SiH₃SiHSiH₃ adsorbed on CsCl-type RuSi(110), Ru/Si termination, Cl precoverage 7.2 nm⁻², periodic surface cell of 0.97 square nanometres | RPBE//rev-vdW-DF2 (remark: the same calculation in rev-vdW-DF2 missed its lab check on clean surfaces; the surface itself rearranges; the layer rearranges into a higher form than its reference, and a lower one may exist; an adsorbate has partly split; an adsorbed state may be short-lived) | reaction energy of formation from gaseous SiH₄ and gaseous H₂: -0.05 eV
amorphous indium gallium zinc oxide with an atomic ratio of In:Ga:Zn = 4:1:1, O atom (bonded to 4 In; 3.58 Å from the defect) at an O vacancy holding one H (charge -1; as H on metal; the missing O was bonded to 4 In; nearest metals In at 1.8 Å, In at 2.1 Å, In at 2.5 Å, In at 2.5 Å and Ga at 3.4 Å) | DFT-r2SCAN (remark: not checked against measurements; a learned potential made the glass; it may ionize in a larger cell; metals trap two of the electrons, and in HSE06 such forms are almost never as stable as charge +1; without the cell's charged background, about 0.2 eV higher per unit of positive charge; with the core hole its sign may differ) | initial-state oxygen 1s core-electron binding energy minus its mean value in the film without defects: -0.07 eV | initial-state ΔBE(O 1s) vs. the same atom without the defect: -0.17 eV
AlN(101̄0) with NH₂ and H coadsorbed one per site on all first-layer Al and N atoms respectively, band of the symmetric N-H stretch of weakly hydrogen-bonded NH2 bonded to Al (4 modes per cell) at the reacting site after the step N-H* + MoO2Cl2 → N-MoO2Cl* + HCl, slab model with a cell area of 0.9 nm² | r2SCAN+rVV10 (remark: the product may have lower forms) | hydrogen-bond length from H to Cl or N or O: 2.360 Å
Si(100)-p(2×2) (clean, buckled dimers), band of the skeletal bend at CH bonded to two C and Hf (the lower in wavenumber of 2 such; 2 modes per cell) at the reacting site after the step HfCp(NMe2)3 → Hf(C5H5)(NMe2)2* + NMe2*, slab model with a cell area of 1.2 nm² | r2SCAN+rVV10 (remark: the product may have lower forms) | intensity-weighted mean harmonic frequency: 624 1/cm | harmonic wavenumber with deuterium substituted for hydrogen: 555 1/cm
adjacent chlorine substituents on two sulfur sites of the same plane in free-standing monolayer 2H-MoS₂ | rev-vdW-DF2 (remark: such values missed their lab check) | charge-state transition level (0/1-) referenced to the VBM: 2.01 eV | charge-state transition level (0/1-) under the CBM: -0.28 eV | defect level ε(0/-1) with respect to the vacuum level: -4.15 eV
GaAs, Ptᵢ defect, most stable geometry for each charge state | DD-r2SCAN | defect relaxation volume for q = 0: 17.1 Å3 | rate of change of formation energy with (001) in-plane biaxial tensile strain at charge 0: -91 meV/% | strain derivative of the defect formation energy for uniaxial stress along [110] (tensile strain positive), charge state 0, minimum over defect orientations: -46 meV/% | strain derivative of the defect formation energy for uniaxial stress along [110] (tensile strain positive), charge state 0, maximum over defect orientations: -44 meV/%
3C-SiC in F4̄3m, #216, C(Si)–C(Si) center, most stable geometry for each charge state | DD-r2SCAN (remark: not checked against measurements) | charge-state transition level (2+/1+) referenced to the VBM: 0.20 eV | dε(+2/+1)/dP, referenced to the VBM: -5 meV/GPa | pressure coefficient of the energy separation from the (+2/+1) level up to the CBM: 3 meV/GPa
gaseous Ru(acac)2, name: bis(acetylacetonato)ruthenium | binary-encounter-Bethe (BEB) theory on Hartree-Fock orbitals with an ωB97M-V threshold (remark: not checked against measurements) | total ionisation cross section σ_ion for 8 eV electrons: 0.0986 Å² | total ionisation cross section σ_ion for 10 eV electrons: 0.594 Å²
clean Pt(111) surface, C atom (bonded to 3 F and C; C-F 1.34 Å, C-C 1.53 Å) of intact adsorbed hexafluoroacetylacetone (enol), at a coverage of 0.94/nm² | RPBE ΔSCF on r2SCAN+rVV10 geometries (remark: its lab check passed, but had no case like this) | BE(C 1s) relative to the Fermi edge with single-line experimental calibration: 291.15 eV
NbC in Fm3̄m, #225, N at a vacancy trap on the Nb sublattice, 5 Nb neighboring N, off-lattice displacement of host C, counting the cost of forming the vacancy, N and Nb chemical potentials from gas-phase N₂ and elemental Nb | DFT-r2SCAN (remark: not checked against measurements; the defect's cell may have distorted, which slightly raises its energy) | heat of solution without zero-point correction: 4.53 eV | E_sol (with ZPE): 4.53 eV
W-N cleavage by F⁻(aq) in WO₂(OH)-NHWO₂OH (oxidized W nitride surface, cluster model), with 3 extra explicit water molecules and 1 M etchant, route where the new group first attaches to the metal | ωB97M-V/C-PCM//B3LYP-D4 (remark: this method missed its lab check; the change with temperature is unreliable; the metal has fewer neighbors than in many solids, so may react far more easily than its film; the metal may hold too few waters; ωB97M-V's barriers on metals are below measured ones; forms with a further bridge, which can be much lower, were left out) | common logarithm of the transition-state theory (TST) rate per bond per second in 1 molar etchant at 80 °C: 4.9
CH₃NC(CH₂)NCH₃* → CH₃NC(CH₂)NCH₂* + H* on θ-CuAl₂(101) (Al/Cu-terminated) | harmonic transition-state theory on r2SCAN+rVV10//rev-vdW-DF2 (remark: the same calculation in rev-vdW-DF2 missed its lab check on barriers) | decadic logarithm of the forward rate coefficient in s⁻¹ at 200 °C: 3.9 | decadic logarithm of the forward rate coefficient in s⁻¹ at 300 °C: 5.5 | decadic logarithm of the forward rate coefficient in s⁻¹ at 400 °C: 6.7 | base-10 logarithm of the per-site reverse rate constant in s⁻¹ at 300 °C and unit coverages: 3.6
isolated neutral Lu–Pb atom pair, zero of energy at infinitely separated atoms, lowest electronic state obtained | scalar-relativistic CCSD(T) (remark: not checked against measurements; lacks spin-orbit coupling, which matters here) | interatomic potential at 1.2 Å: 139.9 eV | interatomic potential at 1.3 Å: 93.31 eV | interatomic potential at 1.4 Å: 62.63 eV | interatomic potential at 1.5 Å: 42.09 eV | interatomic potential at 1.6 Å: 28.23 eV | interatomic potential at 1.8 Å: 12.37 eV
a free-standing (100) film of 8 cation layers cut from tetragonal (P42/nmc) Hf0.5Zr0.5O2, indexed on a 3.6 × 3.6 × 5.2 Å cell, Hf and Zr in alternate planes, with 1 HCl taken up on each face per 37 Å² cell | r2SCAN+rVV10 (remark: not checked against measurements) | ⟨q_Bader⟩ of cations in cation layer 1 (surface layer = 1, average of both faces): 2.62 e | ⟨q_Bader⟩ of cations in cation layer 2 (surface layer = 1, average of both faces): 2.68 e | ⟨q_Bader⟩ of cations in cation layer 3 (surface layer = 1, average of both faces): 2.67 e | ⟨q_Bader⟩ of cations in cation layer 4 (surface layer = 1, average of both faces): 2.68 e
wurtzite ZnO in P63mc, Cu on Zn's site next to Ga on Zn's site, charge +1, spin 1/2, about C1 symmetry, nucleus: O with 4 Zn at 1.97 to 1.98 Å, 4.97 Å from the atom with the most spin | DD-PBE0 on HSE06 geometries | a_iso(¹⁷O): -1.33 MHz | A_dip(¹⁷O) (A∥ = A_iso + 2A_dip): -0.61 MHz | ¹⁷O CQ: -0.45 MHz | net spin within the atom's Voronoi cell: 0.003 electrons
CuAu-I ordered InGaAs₂ in P4̄m2, #115, Be(Ga)–S(As) center, In and Ga in alternate (001) planes (the real alloy is mostly random), charge 0, Cs symmetry, local vibrational mode: the 3rd highest of 3 | DFT-r2SCAN | fraction of the mode's kinetic energy localized on the defect's Be atom: 0.85 | fraction of the mode's kinetic energy on an As atom 2.33 Å from the defect's Be (largest fraction among 3 such atoms): 0.04 | mode kinetic energy fraction on As at 2.33 Å from the defect Be atom (2nd highest value among 3 such neighbors): 0.03 | mode kinetic energy fraction on As at 2.33 Å from the defect Be atom (3rd highest value among 3 such neighbors): 0.03 | inclination to the c axis of the motion of the beryllium atom in the defect: 58 degrees
non-crystalline In-Zn oxide of metal composition In:Zn = 1:2, O atom (bonded to 2 In and 2 Zn at 2.02 to 2.22 Å), defect-free quenched configuration #3 | LAK on r2SCAN geometries (remark: such values missed their lab check; a learned potential made the glass) | ¹⁷O quadrupole coupling C_Q (eQV_zz/h): 2.09 MHz
pristine TiN (100) facet, Ta atom (in Cl4Ta; bonded to 4 Cl, and to N of the surface) of the adsorbed product of the step TaCl5 → TaCl4* + Cl*, at a coverage of 0.86/nm² | r2SCAN ΔSCF on r2SCAN+rVV10 geometries (remark: not checked against measurements; the product may have lower forms; less sure for a transition metal in a compound) | shift in Ta 4f7/2 core ionisation energy (binding energy plus adsorbate-free surface work function) relative to tantalum attached to 5 Cl in TaCl₅ gas: -7.24 eV | initial-state Ta 4f7/2 binding energy shift (vs. Ta bound to 5 Cl in gaseous TaCl₅, work function of the adsorbate-free surface added): -3.72 eV | final-state (FS) term of the Ta 4f7/2 CLS (ref. Ta bound to 5 Cl in TaCl₅ gas, adsorbate-free surface WF added): -3.52 eV
0°-aligned GaS bilayer with one layer shifting laterally from AbbA BccB to AbbA CaaC registry, biaxial strain of -4%, stacking sequence read from the bottom up, capital letters denote anions | rev-vdW-DF2 (remark: not checked against measurements) | a (constrained to the lattice constant of an identically strained monolayer): 3.456 Å | shift in the vacuum electrostatic potential step, Δ(V_above − V_below): 35.9 mV | switchable 2D polarisation (half the magnitude of the change in vertical dipole per unit area): 0.159 pC/m | peak shear stress between the layers: 263 MPa | 2D elastic stiffness constant C11 of the monolayer: 111.2 N/m | 2D elastic stiffness constant C12 of the monolayer: 32.3 N/m
monoclinic ZrO2 in P21/c, Hf on Zr's site next to Nb on Zr's site, charge -1, spin 1, about C1 symmetry, nucleus: Hf with 7 O at 2.06 to 2.25 Å, part of the defect, 4.06 Å from the atom with the most spin | PBEsol on HSE06 geometries (remark: hardly checked against measurements for such a metal; the isotropic part lacks core polarization) | Hf-177 isotropic HFCC: 2.90 MHz | ¹⁷⁷Hf anisotropic hyperfine parameter b (A∥ = a + 2b): 0.34 MHz
ferroelectric orthorhombic HfO₂, F(O)–Si(Hf) center, charge 0, spin 1/2, on the O site with 3 Hf at a mean 2.10 Å, about C1 symmetry, nucleus: O with 1 Si at 1.69 Å and 2 Hf at 2.17 to 2.34 Å, 1.69 Å from the atom with the most spin | r2SCAN on HSE06 geometries (remark: this charge is never the stable one; the electron may be partly the host's own) | ¹⁷O CQ: -3.75 MHz | net spin within the atom's Voronoi cell: 0.069 electrons
splitting of adsorbed H₂ into 2 adsorbed hydrogen atoms on the rhodium (111) surface carrying 4.0 CHC species per square nanometer, periodic surface cell of 1.01 square nanometres | RPBE//rev-vdW-DF2 (remark: the surface itself rearranges; the top lies below the separated reactants or products) | reverse activation barrier from the separately adsorbed products: 0.79 eV | ETS − E(gas-phase reactant): -0.03 eV | transition-state energy relative to that on the clean surface, both referenced to the gas phase: 0.16 eV
amorphous indium gallium zinc oxide with an atomic ratio of In:Ga:Zn = 5:1:6, O atom (bonded to 2 In and 2 Zn at 1.92 to 2.40 Å), defect-free quenched configuration #7 | LAK on r2SCAN geometries (remark: such values missed their lab check; a learned potential made the glass) | ¹⁷O quadrupole coupling C_Q (eQV_zz/h): 4.42 MHz
C at a subsurface interstitial site of Mo(111), 1.9 C nm⁻², minimum-energy subsurface site no deeper than 2.15 Å | rev-vdW-DF2 (remark: this method missed its lab check on pure metals) | E_abs (C reference: CH₄(g) − 2 H₂(g), exothermic if < 0): 1.96 eV | energy with respect to surface-adsorbed C: 0.80 eV
the reaction Si3H8* → SiH3SiH2* + SiH3* on Si-terminated tetragonal WSi2(112) precovered with 8.0 Cl per nm², 1.24 nm² cell | RPBE//rev-vdW-DF2 (remark: the layer has a lower arrangement that the search missed; the surface itself rearranges; counts from the reactant's rearranged layer; the top may be too high, as its layer is in a higher form than the reactant's; may include a further rebuilding of the surface) | ETS − E(gas-phase reactant): 3.79 eV | transition-state energy relative to that on the clean surface, both referenced to the gas phase: 2.78 eV
amorphous indium gallium zinc oxide with an atomic ratio of In:Ga:Zn = 2:3:1, Ga atom (bonded to 4 O; 3.13 Å from the defect) at interstitial H (charge -1; as a hydroxyl; nearest metals Zn at 2.3 Å, Ga at 2.5 Å, In at 2.7 Å, In at 3.0 Å and Ga at 3.1 Å) | LAK on r2SCAN geometries (remark: such values missed their lab check; a learned potential made the glass; it may ionize in a larger cell; metals trap two of the electrons, and in HSE06 such forms are almost never as stable as charge +1; includes a lasting rearrangement of the glass) | quadrupole interaction constant C_Q of the ⁷¹Ga nucleus: 22.3 MHz
amorphous indium gallium zinc oxide with an atomic ratio of In:Ga:Zn = 1:4:1, Zn atom (bonded to 4 O; to 5 O without the defect; 3.80 Å from the defect) at an O vacancy with one H 2.6 Å away (charge -1; as H on metal; the missing O was bonded to 1 In and 2 Ga; the metals nearest to the vacant site are Ga at 1.4 Å, In at 1.9 Å, Ga at 2.1 Å, Zn at 3.1 Å and Ga at 3.4 Å) | DFT-r2SCAN (remark: such values missed their lab check; a learned potential made the glass; metals trap two of the electrons, and in HSE06 such forms are almost never as stable as charge +1) | ⁶⁷Zn quadrupole coupling C_Q (eQV_zz/h): -17.7 MHz | asymmetry ηQ of the quadrupole coupling tensor: 0.54
MgAl2O4 in Fd-3m, spinel structure, in tension along [111], other stresses relaxed | DFT-PBEsol (remark: the same calculation in r2SCAN missed its lab check) | ideal strength in tension (first peak of the true stress vs. strain curve): 43.2 GPa
interstitial O near the interface of orthorhombic HfO2(100) on amorphous SiO2, 1.2 Å into the amorphous SiO2 from interface 1, bonded to 2 O at charge +2, bonded to 1 Hf + 1 Si at charge -2 | DFT-r2SCAN (remark: one site in one model; not converged with the cell's size; the same calculation in HSE06 missed its lab check) | trap level Et(0/-2) referenced to EV of orthorhombic HfO₂: 1.67 eV
gaseous SeCl(OtBu), name: (tert-butoxo)chloroselenium | ωB97M-V//ωB97X-D3(BJ) | selenium 4p content of the orbital containing the added electron in the relaxed negative ion: 80 % | chlorine 3p content of the orbital containing the added electron in the relaxed negative ion: 12 % | oxygen 2p content of the orbital containing the added electron in the relaxed negative ion: 5 % | r_rms of the extra electron's orbital in the relaxed anion: 1.7 Å
reaction intermediate of ScBr₃ + TiCl₄ → ScBr₂Cl + TiBrCl₃ (ligand exchange, gas phase), S = 0, new bonds formed and old bonds not yet broken | ωB97M-V//ωB97X-D3(BJ) (remark: not checked against measurements) | ΔH_298 with respect to the isolated reactants: -74.3 kJ mol⁻¹
PtSi in Pnma, free-standing 1.79 nm thick (001) film, 24 atomic layers, both faces Si-terminated and cut 0.66 Å above the next Pt layer, 300 K, current along [100] | PBEsol on rescaled r2SCAN geometries (remark: not checked against measurements) | Sharvin conductance per unit width with EF shifted by -0.2 eV: 8.48 G₀/nm | Sharvin conductance per unit width with EF shifted by -0.1 eV: 8.23 G₀/nm | Sharvin conductance per unit width with EF shifted by +0.1 eV: 7.95 G₀/nm | Sharvin conductance per unit width with EF shifted by +0.2 eV: 8.42 G₀/nm